First-principles data

formula	space group	case	theory	result
CdHgZnTe3	Imm2	-3% biaxial strain in the (001) plane	Stillinger-Weber (force field)	volume 31.0 Å3/atom
lead cadmium arsenide (Pb2CdAs2)	#36	applied [100]–[001] shear of +3%	PET-OMat-S (machine-learned potential)	ΔE vs. the undeformed cell 1.144 meV/atom; τ_shear 0.404 GPa